At the r²SCAN level, an added oxygen atom in amorphous TaB₂ (mean over cells) (remark: not checked against measurements; a saddle's energy may be too low, if the glass itself settled; a most stable site has a host atom moved to another place, and a lower one may have been missed; one hop may have a higher saddle; an unconverged hop may be higher; a learned potential made the glass) shows a zero-point correction to the activation energy of diffusion of -0.02 eV.

According to r²SCAN, an added argon atom in amorphous Ta₂N (mean over cells) (remark: not checked against measurements; the glass itself settled at a site, which makes this unsure; the chain of hops may not join up in DFT; a most stable site has a host atom moved to another place, and a lower one may have been missed; leaves out a cell with no converged saddle; a learned potential made the glass) has a zero-point correction to the activation energy of diffusion of 0.00 eV.